DFT results

When rhombohedral Br6GeHf [R3, no. 146] (gap: HSE06) is calculated with the Bethe-Salpeter equation (on r2SCAN's bands, from HSE06's gap), the photon energy of the first bright exciton (counted from HSE06's gap) is 2.86 eV.